At the GGA-PBEsol level, Al3NP2 (C222) (uniaxially strained by -2% along [100]) shows an average volume per atom of 16.3 Å³ per atom. According to PBE+rVV10L, B2 TiRu has a N(E) within ~0.2 eV of EF of 0.256 states/eV per atom and an avg. Fermi velocity vF of 7.135 10⁵ m/s.